DFT results

crystal	space group	theory	onset of direct absorption at 1 per μm [eV]	calculated onset above band gap [eV]	onset of direct absorption at 10 per μm [eV]	direct absorption at 589 nm [per μm]	efficiency of an ideal solar cell 0.5 μm thick by direct absorption [%]
Na2NiO2	Cmc21	r²SCAN+U shifted to the HSE06 gap	4.08	0.24	4.70	0.00	0.0
BaSn2IF5	Pmma	r²SCAN shifted to the HSE06 gap	3.66	0.27	4.10	0.00	0.7
tin(II) metaphosphate	Pbca	r²SCAN+rVV10 shifted to the HSE06 gap	5.42	0.56	5.62	0.00	0.0
Ra2IBrF2	P4mm	r²SCAN+rVV10 shifted to the HSE06 gap	5.81	0.17	6.47	0.00	0.0
SrBiO2I	Cmcm	r²SCAN shifted to the HSE06 gap	4.34	0.48	4.84	0.00	0.0
CsPdRhF6	Imma	r²SCAN shifted to the HSE06 gap	3.18	0.08	3.75	0.00	2.8
Cs2CdBrCl3	Immm	r²SCAN+rVV10 shifted to the HSE06 gap	4.76	0.71	5.08	0.00	0.0
Cr2TiO5	Cmcm	r²SCAN+U shifted to the HSE06 gap	3.30	0.30	3.77	0.00	2.0
FeH2P3O10	P21/c	r²SCAN+U shifted to the HSE06 gap	4.42	0.01	4.48	0.00	0.0
Cs2Ti(IO3)6	R-3	r²SCAN shifted to the HSE06 gap	4.19	0.14	4.25	0.00	0.0
PtInF6	C2/m	r²SCAN+rVV10 shifted to the HSE06 gap	4.18	1.36	4.43	0.00	0.6
manganese(III) hydrogen pyrophosphate	P21/c	r²SCAN+U shifted to the HSE06 gap	3.79	0.03	4.25	0.00	0.3